Calculations on CdIn₂Se₄ (#121) with r2SCAN+rVV10 and r2SCAN yield a strongest infrared line of 195 cm-1, a strongest infrared line's intensity of 421 km/mol, a total infrared intensity of 1168 km/mol and a highest polar longitudinal frequency of 237 cm-1.

Calculations on La₆CrGe₂S₁₄ (#1) (at 600 K) with r2SCAN yield a lattice thermal conductivity (a) of 0.88 W/(m K), a lattice thermal conductivity (b) of 0.80 W/(m K) and a lattice thermal conductivity (c) of 0.80 W/(m K).

Calculations on RbOH·H₂O (#36) with r2SCAN yield a strongest infrared line of 2630 cm-1, a strongest infrared line's intensity of 3812 km/mol, a total infrared intensity of 6455 km/mol and a highest polar longitudinal frequency of 3705 cm-1.

With r2SCAN+rVV10, we obtain for Ba₂SnS₄ (#14) a mean on site force constant (Ba) of 63 N/m, a mean on site force constant (Sn) of 252 N/m and a mean on site force constant (S) of 102 N/m.

Calculations on CaIrSn2 (Cmcm) with r2SCAN yield a percent change of axes for 1 percent of volume (a) of 0.17, a percent change of axes for 1 percent of volume (b) of 0.43 and a percent change of axes for 1 percent of volume (c) of 0.41.

Calculations on holes in the valence band of SrLa₄Al₄TiO₁₅ (#65) with HSE06+SOC yield a Seebeck coefficient at 300 K (doping 1e+18 per cm³) of 696 μV/K, a Seebeck coefficient at 300 K (doping 1e+19 per cm³) of 498 μV/K, a Seebeck coefficient at 300 K (doping 1e+20 per cm³) of 305 μV/K and a Seebeck coefficient at 300 K (doping 1e+21 per cm³) of 129 μV/K.

With r2SCAN, we obtain for Li3Sc3ZrSe8 (R-3m) a vibrational free energy (50 K) of 30 meV/atom, a vibrational free energy (100 K) of 26 meV/atom, a vibrational free energy (200 K) of 7 meV/atom, a vibrational free energy (298 K) of -23 meV/atom, a vibrational free energy (600 K) of -159 meV/atom and a vibrational free energy (1000 K) of -397 meV/atom.

With HSE06+SOC, we obtain for holes in the valence band of Zn₂Mo₃O₈ (#186) (remark: The holes are so heavy that they may hop rather than move in bands, which the calculation assumes) a Seebeck coefficient at 600 K (doping 1e+18 per cm³) of 856 μV/K, a Seebeck coefficient at 600 K (doping 1e+19 per cm³) of 657 μV/K, a Seebeck coefficient at 600 K (doping 1e+20 per cm³) of 459 μV/K and a Seebeck coefficient at 600 K (doping 1e+21 per cm³) of 260 μV/K.